Computed values

Crystal	Case	Functional	Remark	Result
amorphous mixed oxide of indium, gallium and zinc in the atomic proportions 3:1:1	In atom (bonded to 5 O; 3.19 Å from the defect) at an O vacancy (charge +2; the missing O was bonded to 2 In and 1 Ga; nearest metals Ga at 2.1 Å, In at 2.2 Å, In at 2.3 Å, In at 3.2 Å and Zn at 3.3 Å)	LAK on r²SCAN geometries	such values missed their lab check, which had only other elements; a learned potential made the glass; includes a lasting rearrangement of the glass	C_Q (e²qQ/h) of ¹¹⁵In 152 MHz
amorphous InZnO_x (In/Zn = 2/1)	In atom (bonded to 5 O; to 6 O without the defect; 3.41 Å from the defect) at an O vacancy holding one H (charge +1; as H on metal; the missing O was bonded to 3 In; nearest metals In at 2.1 Å, In at 2.2 Å, In at 2.5 Å, Zn at 3.1 Å and Zn at 3.1 Å)	r2SCAN	such values missed their lab check, which had only other elements; a learned potential made the glass	C_Q (e²qQ/h) of ¹¹⁵In 241 MHz; EFG asymmetry parameter η 0.53
amorphous InGaO_x (In/Ga = 1/2)	In atom (with a share of the trapped electrons; neighbours O at 2.08, 2.23, 2.41 and 2.45 Å; nearest metal Ga at 2.70 Å; 1.87 Å from the defect) at an O vacancy (charge 0; the missing O was bonded to 1 In and 2 Ga; nearest metals Ga at 1.5 Å, In at 1.9 Å, Ga at 2.4 Å, In at 3.2 Å and Ga at 3.6 Å)	LAK on r²SCAN geometries	such values missed their lab check, which had only other elements; a learned potential made the glass	C_Q (e²qQ/h) of ¹¹⁵In -371 MHz; EFG asymmetry parameter η 0.36
amorphous InGaO_x (In/Ga = 3/1)	In atom (with a share of the trapped electrons; neighbours O at 2.13, 2.20, 2.21, 2.25 and 2.33 Å; nearest metal In at 3.02 Å; 2.36 Å from the defect) at an O vacancy holding one H (charge -1; as H on metal; the missing O was bonded to 4 In; nearest metals In at 1.7 Å, In at 2.3 Å, In at 2.4 Å, In at 2.7 Å and In at 3.2 Å)	r2SCAN	such values missed their lab check, which had only other elements; a learned potential made the glass; it may ionize in a larger cell; metals trap two of the electrons, and in HSE06 such forms are almost never as stable as charge +1	C_Q (e²qQ/h) of ¹¹⁵In 123 MHz; EFG asymmetry parameter η 0.53
amorphous In-Ga oxide (In:Ga = 2:1)	In atom (with a share of the trapped electrons; neighbours O at 2.09, 2.13, 2.24 and 2.31 Å; nearest metal Ga at 2.95 Å; 2.21 Å from the defect) at an O vacancy holding one H (charge -1; as H on metal; the missing O was bonded to 4 In; nearest metals In at 2.1 Å, In at 2.2 Å, In at 2.3 Å, In at 2.4 Å and Ga at 2.7 Å)	LAK on r²SCAN geometries	such values missed their lab check, which had only other elements; a learned potential made the glass; it may ionize in a larger cell; metals trap two of the electrons, and in HSE06 such forms are almost never as stable as charge +1	C_Q (e²qQ/h) of ¹¹⁵In 98 MHz; EFG asymmetry parameter η 0.74
amorphous In2O3	In atom (bonded to 6 O at 2.12 to 2.28 Å), defect-free, quenched sample 7	HSE06 on r²SCAN geometries	such values missed their lab check, which had only other elements; a learned potential made the glass	C_Q (e²qQ/h) of ¹¹⁵In 209 MHz
amorphous InZnO_x (In/Zn = 5/1)	In atom (bonded to 5 O and 1 H; to 6 O without the defect; 2.29 Å from the defect) at an O vacancy holding two H (charge +2; as one H on metal and a hydroxyl; the missing O was bonded to 3 In; nearest metals In at 2.0 Å, In at 2.3 Å, In at 2.7 Å, Zn at 2.8 Å and In at 3.5 Å)	LAK on r²SCAN geometries	such values missed their lab check, which had only other elements; a learned potential made the glass	C_Q (e²qQ/h) of ¹¹⁵In -313 MHz
amorphous mixed oxide of indium, gallium and zinc in the atomic proportions 2:3:1	In atom (bonded to 6 O at 2.10 to 2.25 Å), quenched sample no. 3, free of defects	HSE06 on r²SCAN geometries	such values missed their lab check, which had only other elements; a learned potential made the glass	C_Q (e²qQ/h) of ¹¹⁵In -149 MHz